Calculations on a neutral W vacancy (4-fold site) in W4C3 (space group I4/mmm) (35-atom cell, C-rich) with PET-MAD-S 1.6 (machine-learned potential) yield an energy of formation of 0.78 eV.